DFT results

crystal; case; theory; remark; result
isolated neutral Nb–Sn diatomic system; lowest electronic state found, unrestricted calculation; scalar-relativistic ωB97M-V; unlike r2SCAN's; "net number of unpaired spins (0.5 Å apart) 5; net number of unpaired spins (1.3 Å apart) 1; net number of unpaired spins (2.4 Å apart) 5"
isolated neutral Kr–Zr diatomic system; lowest electronic state found, unrestricted calculation; scalar-relativistic ωB97M-V; unlike r2SCAN's; "net number of unpaired spins (0.9 Å apart) 2; net number of unpaired spins (1.3 Å apart) 2; net number of unpaired spins (1.4 Å apart) 2; net number of unpaired spins (1.5 Å apart) 2; net number of unpaired spins (1.6 Å apart) 2; net number of unpaired spins (2.2 Å apart) 2"
isolated neutral Pd–Tl diatomic system; lowest electronic state found, unrestricted calculation; scalar-relativistic r²SCAN; -; "net number of unpaired spins (0.4 Å apart) 1; net number of unpaired spins (0.45 Å apart) 1; net number of unpaired spins (0.6 Å apart) 1; net number of unpaired spins (0.7 Å apart) 1; net number of unpaired spins (0.8 Å apart) 1; net number of unpaired spins (0.9 Å apart) 1"
isolated neutral Li–Mn diatomic system; lowest electronic state found, unrestricted calculation; scalar-relativistic r²SCAN; spin-contaminated, so the true ground state's may differ; "net number of unpaired spins (0.45 Å apart) 0.00; net number of unpaired spins (0.5 Å apart) 0.00; net number of unpaired spins (0.6 Å apart) 0.00; net number of unpaired spins (0.7 Å apart) 0.00; net number of unpaired spins (0.8 Å apart) 0.00; net number of unpaired spins (0.9 Å apart) 0.00"
isolated neutral Tc–La diatomic system; lowest electronic state found, unrestricted calculation; scalar-relativistic LDA; unlike r2SCAN's; "net number of unpaired spins (0.6 Å apart) 4; net number of unpaired spins (0.7 Å apart) 2"
isolated neutral Li–Cl diatomic system; lowest electronic state found, unrestricted calculation; scalar-relativistic r²SCAN; -; "net number of unpaired spins (0.35 Å apart) 0.00; net number of unpaired spins (0.4 Å apart) 0.00; net number of unpaired spins (0.45 Å apart) 0.00; net number of unpaired spins (0.5 Å apart) 0.00; net number of unpaired spins (0.6 Å apart) 0.00; net number of unpaired spins (0.7 Å apart) 0.00"
isolated neutral Na–Pd diatomic system; lowest electronic state found, unrestricted calculation; scalar-relativistic r²SCAN; -; "net number of unpaired spins (1.3 Å apart) 1; net number of unpaired spins (1.4 Å apart) 1; net number of unpaired spins (1.5 Å apart) 1; net number of unpaired spins (1.6 Å apart) 1; net number of unpaired spins (1.8 Å apart) 1; net number of unpaired spins (2 Å apart) 1"
isolated neutral Ge–Cd diatomic system; lowest electronic state found, unrestricted calculation; scalar-relativistic r²SCAN; -; "net number of unpaired spins (1.4 Å apart) 2; net number of unpaired spins (1.5 Å apart) 2; net number of unpaired spins (1.6 Å apart) 2; net number of unpaired spins (1.8 Å apart) 2; net number of unpaired spins (2 Å apart) 2; net number of unpaired spins (2.2 Å apart) 2"